Computed values

Compound & Space group & Case & Method & Remark & ΔEf [eV per atom] & experiment \\
\hline
orthorhombic Si2CO6 & C222 & - & MACE-MPA-0+D3(BJ) (machine-learned potential) & - & -2.24 & - \\
Cr2W2O9 & Fddd & - & PBE+U & - & -2.08 & - \\
rock-salt yttrium phosphide & Fm-3m & - & DFT-LDA & - & -1.73 & formation enthalpy = -73.7 kcal/mol (NaCl type) \\
tetragonal SnZnAu2S4 & I-4 & - & SevenNet-0 (machine-learned potential) & - & -0.25 & - \\
ThSi & Pm-3m & - & r²SCAN+SOC & - & -0.37 & ThSi (Pnma): formation enthalpy = -126 kJ/mol (298 K) \\
RuCo2Si6 & P-3m1 & - & SevenNet-l3i5 (machine-learned potential) & - & -0.44 & - \\
cubic bismuth monoiodide (BiI) & F-43m & - & MACE-MPA-0 (machine-learned potential) & doubtful: it includes the strain energy of another functional's geometry & 0.37 & BiI (C2/m): formation enthalpy = -13.33 kcal/mol (298 K) \\
4H-SiC & P63mc & started as P63mc (form 2) & PET-MAD-S 1.6 (machine-learned potential) & - & -0.34 & formation enthalpy = -66.6 kJ/mol, or -0.345 eV/atom (4H) \\
KVOSe & Pmm2 & - & DFT (PBEsol) & - & -1.27 & - \\
tetragonal Ge3Si & P-4m2 & - & DFT-LDA & - & 0.01 & - \\
orthorhombic Pt3PdGeSi & Pmma & - & MACE-MPA-0 (machine-learned potential) & - & -0.42 & - \\
orthorhombic InB3N4 & Imm2 & - & r²SCAN+rVV10 & - & -0.19 & - \\
LiInS2 & P3m1 & - & DFT (PBEsol) & - & -0.86 & - \\
tetragonal calcium ruthenium trioxide (CaRuO3) & I4/mcm & - & SevenNet-l3i5 (machine-learned potential) & - & -1.76 & - \\
hexagonal Sn3Cu & P63/mmc & - & r²SCAN+D3(BJ) & doubtful: it includes the strain energy of another functional's geometry & 0.28 & - \\
trigonal Ag9InGeBi & P3m1 & - & DFT (PBE) & - & 0.05 & - \\